Pt3Ge2 (space group Cmcm), Sc substituting for Pt (10-fold site), 1 in 18 | r²SCAN | N(E) within ~0.4 eV of E_F: 0.353 states/eV per atom
tetragonal NbMnPt14 (space group P4/mmm), neutral V_Pt center (site 2 of 5), supercell of 32 atoms | r2SCAN+rVV10 | N(E) within ~0.4 eV of E_F: 0.982 states/eV per atom | spin polarization around the Fermi energy: 6.19 % | maximum spin magnetic moment on a single atom: 4.143 Bohr magnetons
tetragonal BaIr4Si4 (space group I4/m), (0 0 1) face, 4.1 Å thin film | HSE06 (remark: doubtful: it includes the strain energy of another functional's geometry) | surface energy: 1.63 J/m2
orthorhombic La2Ni2Au (space group Cmmm), (1 1 0) face, 11.3 Å thin film | HSEsol (remark: doubtful: it includes the strain energy of another functional's geometry) | surface energy: 1.26 J/m2
BiSbSe3 (space group Pmn21), sheet, 2 layers | r2SCAN+D3(BJ) | average distance from each atom to its closest neighbor: 2.686 angstrom | out-of-plane distance between the outermost atoms: 11.42 angstrom | average layer-to-layer distance: 6.111 angstrom
Nb4SiC2P (space group P-6m2), As substituting for Si, 1 in 4 | HLE17 | N(E) within ~0.4 eV of E_F: 0.352 states/eV per atom
trigonal CaLaAl2Si2 (space group P-3m1), Hf_Ca center, substitution level 1/4 | PBEsol | N(E) within ~0.4 eV of E_F: 0.382 states/eV per atom
tetragonal LiCaUF8 (space group I-4), Ti_U center, substitution level 1/4 | r²SCAN | net magnetic moment of the simulation cell (spin only): 2 Bohr magnetons | maximum spin magnetic moment on a single atom: 0.768 Bohr magnetons